Simulation summary

Compound & System & Functional & Remark & Result \\
\hline
B on Ni's site in amorphous Ni50Zr50 & mean over sites & r2SCAN & not checked against measurements; a learned potential made the glass; only 2 sites gave a value & E_sub (vs. bulk B and bulk Ni) 0.01 eV \\
Sn in place of one Ti atom 0.6 Å below the Si/Ti-terminated C54-TiSi2(131) surface & axes a < b < c, Sn relaxes off the site & RPBE on rescaled rev-vdW-DF2 geometries & the same calculation in rev-vdW-DF2 missed its lab check on pure metals & formation energy of substitutional Sn on the Ti site (relative to bulk solid α-Sn and Ti) 2.39 eV; segregation energy E_seg with respect to the same type of site at a depth of 4.6 Å (negative if this site is favoured) -1.68 eV \\
N-terminated (10-11) surface of epsilon-phase TaN containing one Mo-on-Ta point defect at a depth of 0.6 Å & - & r²SCAN+rVV10 on rescaled rev-vdW-DF2 geometries & the same calculation in rev-vdW-DF2 missed its lab check on pure metals & E_f(Mo_Ta) with respect to solid Mo and Ta 1.17 eV; segregation energy E_seg with respect to the same type of site at a depth of 3.7 Å (negative if this site is favoured) -0.97 eV \\
single H-for-Si substitution in the terminating Ni/Si plane of NiSi(010) & axes b < a < c, H sits at the side of the vacancy, whose formation is included & r²SCAN+rVV10 on rescaled rev-vdW-DF2 geometries & the same calculation in rev-vdW-DF2 missed its lab check on pure metals & E_f(H_Si) with μ_H = ½ E(H₂, g) and μ_Si from bulk Si 0.50 eV; segregation energy E_seg with respect to the same type of site at a depth of 5.0 Å (negative if this site is favoured) -1.01 eV \\
Si/Ti-terminated Ti₅Si₃(0001) with one Si atom 5.1 Å below the surface replaced by In & - & RPBE on rescaled rev-vdW-DF2 geometries & the same calculation in rev-vdW-DF2 missed its lab check on pure metals; run without spin, though it may be magnetic & ΔE_sub (In from InH₃(g) − 3/2 H₂(g), Si to Si(s)) 0.61 eV \\
H in place of one Si atom 2.6 Å below the Si-terminated MnP-type RhSi(011) surface & axes b < a < c & r²SCAN+rVV10 on rescaled rev-vdW-DF2 geometries & the same calculation in rev-vdW-DF2 missed its lab check on pure metals & E_f(H_Si) with μ_H = ½ E(H₂, g) and μ_Si from bulk Si 2.64 eV; segregation energy E_seg with respect to the same type of site at a depth of 4.2 Å (negative if this site is favoured) 0.02 eV \\
Ag in place of one Ni atom 4.3 Å below the Al-terminated NiAl(100) surface & - & rev-vdW-DF2 & this method missed its lab check on pure metals; the clean slab may be magnetic; run without spin, though it may be magnetic & formation energy of substitutional Ag on the Ni site, referenced to solid Ag and ferromagnetic solid Ni 1.69 eV \\
I substituting for one Al atom in the top layer of Al/Ru-terminated RuAl(110) & I relaxes off the site & r²SCAN+rVV10 on rescaled rev-vdW-DF2 geometries & the same calculation in rev-vdW-DF2 missed its lab check on pure metals; the slab may have a lower magnetic state & incorporation energy of I in place of Al (I supplied by gaseous HI minus ½ H₂, displaced atom going to crystalline Al) 0.29 eV; segregation energy E_seg with respect to the same type of site at a depth of 4.2 Å (negative if this site is favoured) -2.99 eV \\
Br in place of one Ni atom 5.2 Å below the ferromagnetic Ni(100) surface & - & rev-vdW-DF2 & this method missed its lab check on pure metals & substitution energy with Br referenced to HBr(g) − ½ H₂(g) and Ni to ferromagnetic bulk Ni 2.56 eV \\
Ag-for-Si substitution at one site 2.7 Å below the Si-terminated hexagonal MoSi₂(10-11) surface & - & BEEF-vdW on rescaled rev-vdW-DF2 geometries & the same calculation in rev-vdW-DF2 missed its lab check on pure metals & E_f(Ag_Si) with respect to solid Ag and Si 2.51 eV; segregation energy E_seg with respect to the same type of site at a depth of 4.5 Å (negative if this site is favoured) -0.23 eV \\
S in place of one Si atom 0.7 Å below the Si/Ti-terminated TiSi(210) surface & axes b < c < a & BEEF-vdW on rescaled rev-vdW-DF2 geometries & the same calculation in rev-vdW-DF2 missed its lab check on pure metals & reaction energy for substituting S for Si, consuming H₂S(g) and releasing H₂(g) and Si(s) -0.36 eV; segregation energy E_seg with respect to the same type of site at a depth of 5.0 Å (negative if this site is favoured) -0.75 eV \\